DFT results

TiRhCu4 (space group F-43m)
functional: AM05
density of states within about 0.4 eV of the Fermi level: 0.647 states/eV per atom

tetragonal TiMoCu (space group P4/nmm), neutral Mo antisite on the Cu site (MoCu), 24-atom cell
functional: vdW-DF3-opt1
density of states within about 0.4 eV of the Fermi level: 0.670 states/eV per atom

tetragonal Rb2NiBr4Cl2 (space group I4/mmm), (101) surface, 11.6 Å film
functional: HSE06 hybrid DFT
remark: doubtful: this k-mesh is coarse for a metal
ionization energy: 6.61 eV

monoclinic Nb2TaMo3W3 (space group Cm)
functional: HISS
density of states within about 0.4 eV of the Fermi level: 0.389 states/eV per atom